1. β-Si₃N₄, started as P63: non-SCC DFTB (tight binding) energy relative to the P63/m structure 0.00 meV/atom